PET-OMat-S (machine-learned potential) predicts that MgTaAu2 (space group I4/mmm, tetragonal) (remark: without LO-TO splitting) has a maximum zone-center phonon frequency (no LO-TO splitting) of 243 cm⁻¹.

r2SCAN+rVV10+SOC gives TiVS2Te2 (space group P-6m2, hexagonal) a net magnetic moment μ of 0.2 μ_B/atom.

r²SCAN gives CsAcTeSe (space group R3m) a me* of 0.58 m₀.

HSE06+D3(BJ) gives CdGeN2 (space group R3m, rhombohedral) an electronic DOS in a window of about ±0.2 eV centered on the Fermi energy of 0.074 states/eV per atom.

HSE12s gives IrAgCu3 (space group Cm, monoclinic) (+3.6% (001) biaxial strain, out-of-plane dimension fixed) a calculated energy gap of 0.0 eV.

MACE-MPA-0 (machine-learned potential) gives YHf2 (space group R-3m, rhombohedral) a V/N of 25 Å³/atom.

rVV10 predicts that Sn2Zn2S2TeSe (space group Pm, monoclinic) has a me* of 0.26 m₀.

PET-OMat-S (machine-learned potential) gives BaAg2Si2 (space group I4/mmm) (+1% biaxial strain in the (110) plane) a min. optical phonon freq. at Γ (imag. as negative) of 67.26 cm⁻¹.

r²SCAN predicts that HfZr2Cu (space group P4/mmm, tetragonal) (at the lattice parameters of HfZr2Ag) has an average distance from each atom to its closest neighbor of 3.003 Å and an average nearest-neighbor distance at the 12-coordinate Cu site of 3.024 Å.

GGA-PBEsol predicts that Ni4ZnAl3 (space group P4/mmm) has a min. optical phonon freq. at Γ (imag. as negative) of 114.0 cm⁻¹, a basal-plane resistivity due to electron-phonon scattering at 300 K of 6.553 μΩ-cm, a c-axis ρe-ph at 300 K of 7.543 μΩ-cm, an electron-phonon coupling parameter of 0.258 and an electron mean free path at 300 K of 15.23 nm.

vdW-DF3-opt2 gives HfSn2S4Se2 (space group Cm) a V/N of 24 Å³/atom.

r2SCAN+SOC gives TaTi2Mo9 (space group Immm, orthorhombic) a formation enthalpy of -0.1 eV atom⁻¹.